DFT results

CdK₂GeO₄ in No. 82 by hybrid DFT (HSE06) → heat of formation -1.66 eV/atom
RuSn2 in Fm-3m by rSCAN → heat of formation -0.01 eV/atom
GeSn₁₀C₃ in No. 160 by DFT-LDA (remark: doubtful: it includes the strain energy of another functional's geometry) → heat of formation 0.59 eV/atom
WNa₂Br₆ in No. 225 by SCAN (remark: doubtful: it includes the strain energy of another functional's geometry) → heat of formation -1.00 eV/atom
Au₃W in No. 59 by DFT (PBEsol) → heat of formation 0.45 eV/atom
Al₈N₄AsP₃ in No. 8 by OFR2 → heat of formation -0.81 eV/atom
TaNb4CrC3 in Cm by DFT (PBEsol) → heat of formation -0.46 eV/atom
In₆PSb₅ in No. 47 by WC (remark: doubtful: it includes the strain energy of another functional's geometry) → heat of formation 0.12 eV/atom
Pb₃Co₂Y₃ in No. 12 by DFT (r2SCAN) → heat of formation -0.31 eV/atom
NaPtTl2F6 in I4/mmm by SOGGA → heat of formation -1.67 eV/atom
ZnSr₄ in No. 139 by DFT-LDA → heat of formation 0.00 eV/atom
Rh₂MnGa in No. 123 by PET-OMat-S (machine-learned potential) → heat of formation -0.51 eV/atom